First-principles data

wurtzite AlN [P63mc], Ca on Al's site next to S on N's site, charge +1, spin 1/2, about Cs symmetry, nucleus: Al with 4 N at 1.86 to 1.90 Å, 1.9 Å from the atom with the most spin, mean of 2 alike by DD-PBE0 on HSE06 geometries (remark: the isotropic part lacks core polarization) -> isotropic hyperfine parameter a for ²⁷Al -27.8 MHz, ²⁷Al dipolar hyperfine coupling b (A∥ = a_iso + 2b) 0.78 MHz